Computed values

KBaGdMo3O12 (space group C2, no. 5) by r2SCAN+U -> theoretical density 4.96 g/cm3, E_hull (compound itself excluded from the hull) -3 meV/atom
Zr2SiAs3 (space group P-4m2, no. 115) by r2SCAN -> theoretical density 6.49 g/cm3, E_hull (compound itself excluded from the hull) 32 meV/atom, cohesive energy 5.00 eV per atom, electronic DOS g(E_F) 0.27 per eV per atom
Sc7Pd2Te2 (space group Imm2, no. 44) by revTPSS -> theoretical density 5.34 g/cm3, electronic DOS g(E_F) 0.96 per eV per atom
CaGa2O4 (space group Fd-3m, no. 227) by r2SCAN+U -> theoretical density 4.93 g/cm3
Sb8Te9 (space group R-3m, no. 166) by HSE06+D3 -> theoretical density 6.87 g/cm3, E_hull (compound itself excluded from the hull) 2 meV/atom
Ga2MoO6 (space group P42/mnm) by r2SCAN+rVV10 -> theoretical density 5.97 g/cm3, E_hull (compound itself excluded from the hull) 53 meV/atom, cohesive energy 5.31 eV per atom
Hf3N4 (space group Pnma, no. 62) by r2SCAN+rVV10 -> theoretical density 11.70 g/cm3, cohesive energy 7.55 eV per atom; vs observed: Hf3N4 (cubic (c-Hf3N4), I-43d): density 13.06 g/cm³
Li3Al2 (space group R-3m, no. 166) by optB86b-vdW -> theoretical density 1.55 g/cm3, E_hull (compound itself excluded from the hull) -8 meV/atom, electronic DOS g(E_F) 0.20 per eV per atom
Cu3MgFe2O8 (space group C2/m, no. 12) by r2SCAN+U -> theoretical density 3.68 g/cm3, E_hull (compound itself excluded from the hull) 175 meV/atom, electronic DOS g(E_F) 0.09 per eV per atom
TlGeS (space group R-3m, no. 166) by vdW-DF3-opt2 -> theoretical density 6.40 g/cm3, E_hull (compound itself excluded from the hull) 270 meV/atom, electronic DOS g(E_F) 0.01 per eV per atom
olivine-type Lu2ZnS4 by r2SCAN -> theoretical density 5.68 g/cm3, E_hull (compound itself excluded from the hull) 12 meV/atom, cohesive energy 5.06 eV per atom
Tm3CoSi2 (space group Pnma) by r2SCAN -> theoretical density 8.38 g/cm3, E_hull (compound itself excluded from the hull) 19 meV/atom, electronic DOS g(E_F) 0.54 per eV per atom